Calculated properties

Formula	Space group	Method	Remark	Net magnetic moment [μB per atom]
TaMoCN	P3m1, trigonal	DFT-PBE	-	0.0
K2CrCl4	P21/c	DFT-r2SCAN	-	0.0
NiMn₃S₄	Fmm2, orthorhombic	r2SCAN+rVV10	-	0.4
ZrAu	Pm-3m, cubic	DFT-PBE	-	0.0
Li₅V₃O₈	F222, orthorhombic	DFT-r2SCAN	-	0.1
Li₂VTe₂O₉	P-1, triclinic	r2SCAN+U	-	0.0
ordered Gd₂Mg₀.₅Zn₀.₅	P4/mmm, tetragonal	DFT-PBE	-	5.1
HgSiO2	Fd-3m	DFT-HSE06	-	0.0
dipotassium tetraiodozincate	P2₁, monoclinic	r2SCAN+rVV10	-	0.0
Cs₂CrSnCl₆	I4/mmm, tetragonal	DFT-r2SCAN	-	0.4
terbium tritelluride	Cmcm, orthorhombic	r2SCAN+rVV10	4f moments left out	0.0
half-Heusler HfPtPb	F-43m, cubic	DFT-r2SCAN	-	0.0